Computed values

Crystal, Space group, Functional, Superconducting temperature by anisotropic Eliashberg theory in r2SCAN [K]
LiIn4Se5, I4/m, anisotropic Eliashberg theory in r2SCAN, 5.0